Computed values

TASK run on near-interface C dangling bond backed by three Si, SiO2 on the polar faces of 4H-SiC, model 3, 0.9 Å into the 4H-SiC from interface 2, the C face, (000-1), of 4H-SiC against SiO2 (remark: one site in one model; the same calculation in HSE06 failed its lab check) finished: ε(0/-1) − E_VBM, 4H-SiC = 1.36 eV